{"compound": "LaYNb2O8", "space_group": "I-4, #82", "method": "optB88-vdW", "E_f [eV per atom]": -3.59}
{"compound": "Ni2Zr2Ge3", "space_group": "Cmcm", "method": "HISS", "theoretical electronic band gap [eV]": 0.00}
{"compound": "TaTiSi2", "system": "(11-20) thin film, approx. thickness: 7 Å, orientation: {110} (parent cubic basis), substitution: Ge for outermost Si", "method": "r2SCAN+rVV10", "N(E) within ~0.2 eV of E_F [states/eV per atom]": 0.591, "electron spin polarization in an energy window around E_F [%]": 19.95, "largest local magnetic moment (spin contribution) [μ_B]": 0.554}
{"compound": "SnZrO3", "space_group": "R-3, #148", "system": "nanosheet, layer count 2", "method": "TASK", "harmonic average of the effective mass of holes over crystal directions [m0]": 0.793}
{"compound": "Mg4Pt5Sn6", "space_group": "Cm, #8", "method": "HSE03", "N(E) within ~0.4 eV of E_F [states/eV per atom]": 0.353}
{"compound": "Zr2MoAu", "space_group": "P4/mmm, #123", "system": "(110) facet, t_film = 4.8 Å", "method": "PET-OMAD-S (machine-learned potential)", "specific surface energy [J/m^2]": 1.70}
{"compound": "Y2Cu3InGa4", "space_group": "P-4m2, #115", "system": "neutral interstitial Cu, 30-site supercell", "method": "DFT-r2SCAN", "N(E) within ~0.4 eV of E_F [states/eV per atom]": 0.310}
{"compound": "Fe3GeTe2", "space_group": "P6_3/mmc, #194", "method": "rVV10", "average volume per atom [Å³/atom]": 19.9}
{"compound": "CaRu2SiP", "space_group": "Fmm2, #42", "method": "mBEEF", "N(E) within ~0.4 eV of E_F [states/eV per atom]": 0.423}
{"compound": "Cu2MnGeSe4", "space_group": "I-42m, #121", "system": "neutral O interstitial, 32-site supercell", "method": "DFT-PBEsol", "N(E) within ~0.4 eV of E_F [states/eV per atom]": 0.225, "electron spin polarization in an energy window around E_F [%]": 21.45, "net μ_spin per cell [μ_B]": 19.35, "largest local magnetic moment (spin contribution) [μ_B]": 4.050}
{"compound": "K2MgCoH6", "space_group": "P-3, #147", "system": "neutral K vacancy defect, pure-element reservoirs, 30-atom supercell", "method": "DFT-HSE06", "remark": "doubtful: it includes the strain energy of another functional's geometry", "formation enthalpy [eV]": -0.04}
{"compound": "MgSiO3 ilmenite", "system": "substitutional Ga impurity at the Mg site, 1 out of 14", "method": "DFT-HSE06", "theoretical maximum bandgap in the neighbourhood of the Fermi energy [eV]": 4.735, "theoretical E_LUMO − E_HOMO [eV]": 1.743, "net μ_spin per cell [μ_B]": 1, "largest local magnetic moment (spin contribution) [μ_B]": 0.257, "measured": "undoped MgSiO3 (enstatite, Pbca): band gap = 8.8 eV (300 K, normal-incidence specular reflectance)"}
{"compound": "V5Mn6Si", "space_group": "Cmmm, #65", "system": "(010) facet, t_film = 12.0 Å", "method": "DFT-r2SCAN", "remark": "doubtful", "N(E) within ~0.2 eV of E_F [states/eV per atom]": 0.528, "electron spin polarization in an energy window around E_F [%]": -1.29, "largest local magnetic moment (spin contribution) [μ_B]": 3.471}
{"compound": "MnFe2Ni", "space_group": "R-3m", "method": "AM05", "remark": "doubtful", "N(E) within ~0.2 eV of E_F [states/eV per atom]": 1.335, "average v_F [10⁵ m/s]": 2.841, "electron spin polarization in an energy window around E_F [%]": -10.77, "largest local magnetic moment (spin contribution) [μ_B]": 1.207}
{"compound": "GeSi5", "space_group": "P6_3mc, #186", "method": "DFT-HSE06", "lattice parameter along the a axis [Å]": 3.852, "cell length c [Å]": 19.09}
{"compound": "Na2LiPSe4", "space_group": "I-4, #82", "method": "DFT-r2SCAN", "m_e* [m0]": 0.74}
{"compound": "CsRb4Br5", "space_group": "I4/mmm, #139", "method": "DFT-r2SCAN", "average volume per atom [Å³/atom]": 43.2}
{"compound": "W3MoS2Te6", "space_group": "Pmm2, #25", "method": "DSH", "theoretical maximum bandgap in the neighbourhood of the Fermi energy [eV]": 0.686, "theoretical E_LUMO − E_HOMO [eV]": 0.686}
{"compound": "Cu2CdSiSe4", "space_group": "Pmn2_1, #31", "system": "substitutional Bi impurity at the Si site, 1 out of 4", "method": "PET-OMAD-S (machine-learned potential)", "substitution energy [eV]": 1.40}
{"compound": "TiP4", "space_group": "Cmmm", "method": "DFT-PBEsol", "E_f [eV per atom]": -0.43}
{"compound": "Ge2Si5C", "space_group": "Amm2, #38", "system": "substitutional B impurity at the C site, 1 out of 4", "method": "DFT-PBEsol", "substitution energy [eV]": -1.43}
{"compound": "MgSc2Co", "space_group": "P4/mmm, #123", "method": "WC", "remark": "doubtful: it includes the strain energy of another functional's geometry", "E_f [eV per atom]": -0.23}
{"compound": "CaV2O5", "space_group": "P21/m", "system": "Lu substituting for Ca, 1 in 4", "method": "DFT-HSE06", "remark": "doubtful: the run may have ended in a false, metastable or unconverged electronic or spin state", "theoretical maximum bandgap in the neighbourhood of the Fermi energy [eV]": 2.200, "theoretical E_LUMO − E_HOMO [eV]": 0.000, "net μ_spin per cell [μ_B]": 0.000, "largest local magnetic moment (spin contribution) [μ_B]": 1.246}
{"compound": "V3Co7", "space_group": "C2/m, #12", "system": "(100) facet, t_film = 18.6 Å", "method": "MEAM (force field)", "specific surface energy [J/m^2]": 2.34}